Cs2MoS4 (Pnma) by r2SCAN+rVV10 -> calculated minimum direct band gap 1.97 eV
B6Mg2Ti (#191) by DFT-PBEsol -> electrical resistivity at 300 K 9 micro-ohm cm
Al7LiN10Si2 (#4) by DFT-r2SCAN -> D_calc 3.23 g/cc, energy above the convex hull of competing phases 21 meV per atom, cohesive energy of the solid 5.71 eV per atom
2H-Te2W (#194) by DFT-HSE06 -> calculated minimum direct band gap 1.35 eV